| formula | space group | system | functional | remark | CBM effective mass [m0] |
|---|---|---|---|---|---|
| Sn2GeSi7 | Cm, no. 8 | -1% isotropic strain within the (010) plane | DFT-PBE | doubtful | 0.27 |
| FeO4 | C2/c | on the lattice of RuO4 | r2SCAN+D3(BJ) | - | 2.11 |
| KAuS5 | Ibam, no. 72 | [010]–[001] shear strain: +3.6% | DFT-PBEsol | doubtful: the differences between the cells may be largely numerical noise or rounding | 0.85 |
| Ge3Si3N8 | C2, no. 5 | -1% axial strain in the [100] direction | GLLB-SC | - | 0.34 |